First-principles data

Calculations on a sheet of Zr2TiS6 [C2/m] (1 layer) with HSE06+D3 yield an energy of cleavage of 0.25 J m⁻².

With MACE-MPA-0 (machine-learned potential), we obtain for LaPtRhGe2 (lanthanum platinum rhodium germanide) [P4/nmm] a lowest zone-center optical phonon frequency (negative if imaginary) of 57.98 1/cm.